Computed values

DFT-HSE06 predicts that the oxygen vacancy (VO) in cubic yttrium sesquioxide (charge +1, spin 1/2, about C1 symmetry, nucleus: Y with 5 O at 2.21 to 2.31 Å, with the most spin) (remark: hardly checked against measurements for such a metal; the orbital term is left out, and may be large; the isotropic part lacks core polarization) has an isotropic hyperfine constant a of yttrium-89 of -60.5 MHz and a ⁸⁹Y dipolar hyperfine coupling constant T (A∥ = A_iso + 2T) of -6.19 MHz.